Simulation summary

At the r²SCAN+rVV10 level, Cs3SrMg2Cl9 (P-3m1) shows an ab-plane effective electron mass of 0.39 m0 and a me* along c of 0.45 m0.
According to r²SCAN+rVV10, monoclinic C4H10CuN12 (P21/c, monoclinic) has an electron effective mass at 21° from [101] of 8.6 m0 and an electron effective mass along b of 17 m0.
According to r2SCAN, rhombohedral Sr7CaPt2O12 (R32, rhombohedral) has an ab-plane effective electron mass of 4.1 m0 and a me* along c of 3.4 m0.
According to r²SCAN+U, monoclinic La2CoSnO6 (C2/m, monoclinic) has a conduction-band effective mass at 14° from the a axis of 30 m0.